* clean rutile TiO₂(110), surface Ti atom (bonded to 5 O, and to C of the adsorbate; 0.9 Å below the adsorbate-free surface's top heavy atom) beside the adsorbed product of the step InMe3 → InMe2* + Me*, adsorbate coverage of 0.87 per nm²: PBEsol ΔSCF on r²SCAN+rVV10 geometries (remark: its lab check passed, but had no case like this; the product may have lower forms; less sure, as electrons probably drifted into a level that the hole pulls down; less sure for a transition metal in a compound) Ti 2p3/2 binding energy shift relative to the substrate peak -0.26 eV
* clean C54-TiSi₂(001) slab, surface Ti atom (bonded to 7 Si, and to N of the adsorbate; 0.1 Å above the adsorbate-free surface's top heavy atom; one of 2 alike) beside intact adsorbed Zr(NMe2)4, adsorbate coverage of 0.64 per nm²: RPBE ΔSCF on r²SCAN+rVV10 geometries (remark: its lab check passed, but had no case like this; the thin slab distorts; the surface is metastable, as it has a lower form; a bond of the surface opens) Ti 2p3/2 binding energy shift relative to the substrate peak 0.66 eV